First-principles data

PBEsol predicts that a single tantalum atom on the (111) face of iridium (remark: the same calculation in r2SCAN+rVV10 missed its lab check on barriers) has a hopping barrier along the easiest diffusion direction of 0.586 eV.

PBEsol predicts that a single Ti adatom on monolayer 1T-HfS2 (remark: the same calculation in r2SCAN+rVV10 missed its lab check on barriers) has a hopping barrier along the easiest diffusion direction of 1.266 eV.

rev-vdW-DF2 gives a lone copper adatom on monolayer MoSe2 (remark: the same calculation in r2SCAN+rVV10 missed its lab check on barriers) a hopping barrier along the easiest diffusion direction of 0.206 eV.

PBEsol predicts that a single Mo adatom on Cu(111) with Zn in a quarter of its top layer (remark: not checked against measurements; the added element's arrangement is assumed) has a hopping barrier along the easiest diffusion direction of 0.233 eV.

r²SCAN+rVV10 gives the Ru adatom on pseudomorphic 2 ML Cu/Rh(111) (remark: not checked against measurements; the program warned about an electronic state; the slab's magnetism may be an artefact; the added element's arrangement is assumed) a hopping barrier along the easiest diffusion direction of 0.054 eV and an Ea (exchange mechanism, adatom with surface atom) of 0.391 eV.

r²SCAN+rVV10 gives an isolated Mo adatom on Mo(100) (remark: this method missed its lab check on barriers; the search for paths was incomplete; a lower route may have been missed; a saddle lies slightly off the traced path; probably depends on the cell's size; the slab's magnetism may be an artefact) a hopping barrier along the easiest diffusion direction of 1.914 eV and an Ea (exchange mechanism, adatom with surface atom) of 1.541 eV.

r²SCAN+rVV10 predicts that a single Zn adatom on graphene (remark: this method missed its lab check on barriers) has a hopping barrier along the easiest diffusion direction of 0.006 eV.

RPBE predicts that isolated Cu_ad on Co(0001) with a 1/4 ML I adlayer (remark: not checked against measurements; a lower route may have been missed; the added element's arrangement is assumed) has a hopping barrier along the easiest diffusion direction of 0.362 eV.

RPBE gives one Ru ad-atom on Ru(0001), θ_O = 1/4 (remark: not checked against measurements; the adatom is metastable, as it's lower once it enters or rearranges the surface; the added element's arrangement is assumed) a hopping barrier along the easiest diffusion direction of 0.862 eV.

HSE06//r²SCAN+rVV10 predicts that a single Cu adatom on 4H-SiC(0001), with one H on each top Si atom (remark: the same calculation in r2SCAN+rVV10 missed its lab check on barriers) has a hopping barrier along the easiest diffusion direction of 0.018 eV.

r²SCAN+rVV10 gives an isolated W adatom on clean β-Mo2N(001) (remark: this method missed its lab check on barriers; the adatom is metastable, as it's lower once it enters or rearranges the surface; the slab's magnetism may be an artefact) a hopping barrier along the easiest diffusion direction of 1.114 eV.

RPBE gives an isolated Cu adatom on W(110) under 1.5% biaxial compressive strain (remark: not checked against measurements) a hopping barrier along the easiest diffusion direction of 0.251 eV.

HSE06//r²SCAN+rVV10 gives a single cobalt adatom on a bare GaN(10-10) surface (remark: the same calculation in r2SCAN+rVV10 missed its lab check on barriers; functionals disagree on its spin) a hopping barrier along the easiest diffusion direction of 0.698 eV and an Ed (hopping, second easiest direction) of 1.418 eV.

RPBE predicts that a single aluminum atom on the (111) face of gold (remark: the same calculation in r2SCAN+rVV10 missed its lab check on barriers) has a hopping barrier along the easiest diffusion direction of 0.053 eV and an Ea (exchange mechanism, adatom with surface atom) of 0.050 eV.

rev-vdW-DF2 predicts that a single fluorine adatom on a bare TiN(100) surface (remark: the same calculation in r2SCAN+rVV10 missed its lab check on barriers) has a hopping barrier along the easiest diffusion direction of 0.846 eV.

r²SCAN+rVV10 predicts that a single copper adatom on a bare ZrN(100) surface (remark: this method missed its lab check on barriers; the program warned about an electronic state) has a hopping barrier along the easiest diffusion direction of 0.032 eV.

HSE06//r²SCAN+rVV10 gives an isolated W adatom on Cl-terminated Si(100)-(2×1) (one Cl per dimer atom) (remark: the same calculation in r2SCAN+rVV10 missed its lab check on barriers; the adatom is metastable, as it's lower once it enters or rearranges the surface; it may sink or react before it hops; it lies within the top layers, so is no ordinary adatom) a hopping barrier along the easiest diffusion direction of 1.517 eV.

PBEsol gives a single Pt adatom on Pt(110) (remark: the same calculation in r2SCAN+rVV10 missed its lab check on barriers) a hopping barrier along the easiest diffusion direction of 1.092 eV, an Ed (hopping, second easiest direction) of 1.795 eV and an Ea (exchange mechanism, adatom with surface atom) of 0.871 eV.

r²SCAN+rVV10 predicts that a single nitrogen atom on the (110) face of tantalum (remark: this method missed its lab check on barriers) has a hopping barrier along the easiest diffusion direction of 1.552 eV.

r²SCAN+rVV10 gives a single fluorine atom on the (111) face of silver (remark: this method missed its lab check on barriers) a hopping barrier along the easiest diffusion direction of 0.133 eV.

rev-vdW-DF2 predicts that an isolated Co adatom on the clean (010) surface of NiSi (space group Pnma, shortest axis b) (remark: the same calculation in r2SCAN+rVV10 missed its lab check on barriers; functionals disagree on its spin; the thin slab distorts; the surface is metastable, as it has a lower form) has a hopping barrier along the easiest diffusion direction of 1.478 eV and an Ed (hopping, second easiest direction) of 2.414 eV.

rev-vdW-DF2 predicts that a single H adatom on bare rutile TiO2(110) (remark: the same calculation in r2SCAN+rVV10 missed its lab check on barriers; depends on the slab's thickness) has a hopping barrier along the easiest diffusion direction of 1.103 eV and an Ed (hopping, second easiest direction) of 2.180 eV.

RPBE predicts that a single copper atom on the (100) face of aluminum (remark: the same calculation in r2SCAN+rVV10 missed its lab check on barriers) has a hopping barrier along the easiest diffusion direction of 0.894 eV and an Ea (exchange mechanism, adatom with surface atom) of 0.351 eV.

HSE06//r²SCAN+rVV10 gives a lone platinum adatom on monolayer MoS2 (remark: the same calculation in r2SCAN+rVV10 missed its lab check on barriers) a hopping barrier along the easiest diffusion direction of 0.633 eV.

PBEsol predicts that a single aluminum atom on the (111) face of palladium (remark: the same calculation in r2SCAN+rVV10 missed its lab check on barriers) has a hopping barrier along the easiest diffusion direction of 0.175 eV.

RPBE predicts that a single Ni adatom on Ni(111) with 1.5% in-plane biaxial compression (remark: not checked against measurements) has a hopping barrier along the easiest diffusion direction of 0.091 eV.

HSE06//r²SCAN+rVV10 predicts that a single fluorine adatom on a bare AlN(10-10) surface (remark: the same calculation in r2SCAN+rVV10 missed its lab check on barriers) has a hopping barrier along the easiest diffusion direction of 0.821 eV and an Ed (hopping, second easiest direction) of 3.207 eV.